1. amorphous Si3N4 with 4.3 NH2 and 4.3 NH per 100 Å² of surface, reaction Ru(dmbd)(CO)3 → RuC9H10O3(NH2)* (in which the surface's Si-N bond parts, with what it took from the surface in brackets; Ru(dmbd)(CO)3 = tricarbonyl(2,3-dimethylbutadiene)ruthenium), 1.16 nm² cell: r2SCAN+rVV10 (remark: this method missed its lab check on barriers; its edge-sharing tetrahedra may be unusually reactive; one patch of a glass that a learned potential made; the slab has a lower form) surface reaction barrier starting from the adsorbed state 1.78 eV, transition-state level, with the zero of energy at the separated reactants 1.00 eV
2. non-crystalline Al2O3 with 7.2 surface OH groups per square nanometer, reaction O-H* + Mo(NtBu)2(NMe2)2 → O-Mo(NtBu)2(NMe2)* + HNMe2 (Mo(NtBu)2(NMe2)2 = bis(tert-butylimido)bis(dimethylamido)molybdenum) at a full inhibitor layer of butylphosphonic acid (bound by BuPO3H2 + OH* → PC4H10O3* + H2O; 5.4 per nm²), less one molecule per cell,, 1.11 nm² cell: optB88-vdW//r2SCAN+rVV10 (remark: not checked against measurements; crowded by its periodic images; from a constrained structure, not a true saddle; one patch of a glass that a learned potential made; the reference layer relaxed to a lower form; the slab has a lower form) surface reaction barrier starting from the adsorbed state 9.03 eV
3. amorphous HfO2 with an unpassivated surface, ligand transfer O* + Hhfac → O-H* + hfac*, which hands hfac to a top Hf atom (originally bonded to 5 O), 1.19 nm² cell: r2SCAN+rVV10 (remark: not checked against measurements; a higher saddle may lie on the way; no saddle was found; one patch of a glass that a learned potential made; the barrier from the intact adsorbed state is unknown) ΔE‡ relative to the initial state 0.00 eV
4. bare Ti(0001), etch step CF4(g) → CF3 (on 3 Ti) + F (on 3 Ti) (CF4 breaking its C-F bond), 1.19 nm² cell: r2SCAN+rVV10 (remark: not checked against measurements; r2SCAN+rVV10's magnetism here may be an artefact) E(TS) − E(adsorbed state) 0.82 eV, relative energy of the transition state, with the separated reactants as zero 0.66 eV, energy barrier for the back reaction 4.19 eV, maximum energy climb along the reaction path, from any state to a later one 0.82 eV